Q: What does PBEsol give for the neutral As vacancy in Al₄NPAs₂ in Pmm2 (vs. pure elements, 32 atoms/cell)?
A: The energy of formation is 2.42 eV.

Task: estimate the r2SCAN result for a neutral P vacancy (site 1 of 2) in In3N2P in R3 (24-atom cell, from the pure elements).
Answer: energy of formation 1.86 eV

Task: estimate the PBEsol result for a neutral Rh-on-Ti antisite defect in TiWRh₃Co₃ in P4̄m2 (vs. pure elements, 32 atoms/cell).
Answer: energy of formation 3.21 eV

Q: What does r2SCAN+rVV10 give for the neutral Na vacancy (site 2 of 2) in Na₂BeGeSe₄ in I4̄ (vs. pure elements, 32 atoms/cell)?
A: The energy of formation is 3.33 eV.

Q: What does PBEsol give for a neutral Se-on-S antisite defect in Hg₄SSe₃ in Pmm2 (vs. pure elements, 32 atoms/cell)?
A: The energy of formation is -0.03 eV.

Q: What does r2SCAN give for the neutral O interstitial in Ba₂Au₃ in R3̄m (in the gold-rich limit, using a cell of 35 atoms)?
A: The energy of formation is -3.50 eV.

Task: estimate the r2SCAN result for a neutral Ge vacancy (site 4 of 7) in SnGe7Si4 in Pm (24-atom cell, from the pure elements) (remark: doubtful).
Answer: energy of formation 2.89 eV

Q: What does PBEsol give for the neutral Ga vacancy (site 1 of 6) in InGa₆AlSb₈ in P1 (vs. pure elements, 32 atoms/cell) (remark: doubtful)?
A: The energy of formation is 1.76 eV.

Task: estimate the r2SCAN result for the neutral Mn vacancy in Cs₃MnH₅ in I4/mcm (vs. pure elements, 36 atoms/cell).
Answer: energy of formation 5.22 eV

Task: estimate the r2SCAN result for a neutral Ga-on-Sb antisite defect (next to 1 Al and 3 Ga) in Ga₅Al₃As₆Sb₂ in Pm (vs. pure elements, 32 atoms/cell) (remark: doubtful).
Answer: energy of formation 1.50 eV

Task: estimate the r2SCAN result for a neutral Si-on-Fe antisite defect in MnFeSi₂ in P2₁ (vs. pure elements, 32 atoms/cell) (remark: doubtful).
Answer: energy of formation 1.89 eV

Q: What does r2SCAN give for a neutral C-on-N antisite defect (site 2 of 3) in HfNb₅C₃N₃ in P3m1 (vs. pure elements, 48 atoms/cell)?
A: The energy of formation is 1.35 eV.